[transition-state theory on r²SCAN+rVV10 (no better than guessing on published processes)] clean W(110) surface versus an a-SiO2 surface with 4.1 OH groups per nm², initial uptake of bis(cyclopentadienyl)dimethylhafnium after the inhibitor butanal (100 Pa; a layer with a one-molecule gap in each cell wherever it stays), precursor pressure of 10 Pa (remark: this method missed its lab check on sticking probabilities; first steps on ideal surfaces, not a film's selectivity; one patch of a glass that a learned potential made; the slab has a lower form; this approach missed its lab check on selectivity; uptake on W(110) is rough): log10 uptake rate on W(110) minus log10 uptake rate on SiO2 at 150 °C = -2.8, log10 uptake rate on W(110) minus log10 uptake rate on SiO2 at 250 °C = -3.3, log10 uptake rate on W(110) minus log10 uptake rate on SiO2 at 350 °C = -3.4